PET-OMat-S (machine-learned potential) run on kawazulite (Bi2Te2Se), Mg(Bi) center, 1 out of 14 (remark: doubtful: it includes the strain energy of another functional's geometry) finished: substitution energy = -0.98 eV